Compound; Symmetry; Case; Functional; Remark; Result
VCr₂C₂H; P3̄m1; -; PBEsol; -; bulk modulus 294 GPa
NaTaW₃O₁₂; R3̄c; -; HSE06; -; magnetic moment 0.00 μB/atom
MnIr₄; I4/m; -; r2SCAN; -; "largest atomic moment 3.54 μB; magnetisation 0.00 T; size of the spin polarisation at Fermi level 0.00 %; lead of parallel spins over the best other order -109 meV per magnetic atom"
PdSnTe; R3; -; r2SCAN; -; computed band gap 0.00 eV
Al2WO6; P321; -; r2SCAN; -; formation energy -2.79 eV/atom
Nb2O3; R-3; -; r2SCAN; -; magnetic moment 0.00 μB/atom
Ho2CoGe6; Cmce; -; r2SCAN; 4f moments left out; magnetic moment 0.00 μB/atom
LiAg3Ti2O6; C2/m; (100) surface, slab: large; the study of adsorption in HSE06 (starting from r²SCAN's structures); -; adsorption energy of CO by HSE06 -0.34 eV